crystal, case, method, remark, result
hydroxylated m-ZrO2(-111) slab with 4.5 bridge-bonded OH per nm² of surface, "C atom (in C10H31N5Ta; bonded to 3 H and N; one of 10 alike) of reacted Ta(NMe2)5 (turned into C10H31N5Ta (with H from the slab, on O)), adsorption density 0.75 nm⁻²", r2SCAN+rVV10, other products may be lower, shortest bond length C-H 1.09 Å; longest bond length C-H 1.10 Å; bond length C-N 1.45 Å; height above the adsorbate-free surface's top heavy atom 3.7 Å
wurtzite (B4) ZnO with a bare (10-10) surface, "C atom (in C4H10AlO; bonded to 3 H and Al) of the adsorbed product of the step AlMe2(OiPr) → AlMe(OiPr)* + Me*, adsorption density 0.75 nm⁻²", r2SCAN+rVV10, the product may have lower forms, shortest bond length C-H 1.09 Å; longest bond length C-H 1.10 Å; bond length C-Al 1.95 Å; height above the adsorbate-free surface's top heavy atom 2.9 Å